DFT results

* amorphous InGaZnO4, O atom (bonded to 1 In and 2 Ga; 2.93 Å from the defect) at an O vacancy holding one H (charge -1; as H on metal; the missing O was bonded to 1 In and 3 Zn; nearest metals Zn at 1.7 Å, Zn at 1.9 Å, Zn at 2.6 Å, In at 3.1 Å and Ga at 3.3 Å): r²SCAN (remark: such values missed their lab check; a learned potential made the glass; metals trap two of the electrons, and in HSE06 such forms are almost never as stable as charge +1) ¹⁷O QCC (C_Q) 5.73 MHz, electric field gradient asymmetry parameter 0.20
* amorphous In-Zn-O with In:Zn = 5:1, Zn atom (bonded to 5 O; 2.87 Å from the defect) at an O vacancy holding one H (charge -1; as H on metal; the missing O was bonded to 3 In; nearest metals In at 1.9 Å, In at 2.0 Å, In at 2.4 Å, In at 2.7 Å and Zn at 4.0 Å): LAK on r2SCAN geometries (remark: such values missed their lab check; a learned potential made the glass; the structure isn't a minimum in HSE06; it may ionize in a larger cell; metals trap two of the electrons, and in HSE06 such forms are almost never as stable as charge +1) C_Q(⁶⁷Zn) 34.7 MHz